Simulation summary

low-density a-InGaZnO4 (ρ = 4.75 g/cm³), O atom (bonded to 1 In, 1 Ga and 1 Zn at 1.81 to 2.13 Å), non-defective cell, melt-quench realization 1; LAK on r2SCAN geometries (remark: such values missed their lab check; a learned potential made the glass); quadrupole coupling C_Q of ¹⁷O: 5.19 MHz